Calculated properties

Calculations on ZnTe6O13 (space group R-3) (at a temperature of 300 K) with r²SCAN yield a frequency below which heat is carried (50%) of 33 cm-1 and a frequency below which heat is carried (90%) of 184 cm-1.